Calculated properties

w-AlN, manganese-on-aluminum substitution (Mn_Al), charge +1, spin 3/2, about Cs symmetry, nucleus: Al with 4 N at 1.87 to 1.93 Å, 3.15 Å from the atom with the most spin, mean of 2 alike
functional: PBEsol on HSE06 geometries
²⁷Al quadrupolar coupling constant: 4.17 MHz
net spin within the atom's Voronoi cell: 0.013 electrons

alpha-Al2O3 (#167), germanium-on-aluminum substitution adjacent to a germanium-on-aluminum substitution (Ge_Al–Ge_Al), charge +1, spin 1/2, about C3 symmetry, nucleus: Al with 6 O at 1.83 to 2.00 Å, 3.4 Å from the atom with the most spin, mean of 3 alike
functional: r2SCAN on HSE06 geometries
remark: this charge is never the stable one; the sign means little, as η is near 1
²⁷Al quadrupolar coupling constant: -2.86 MHz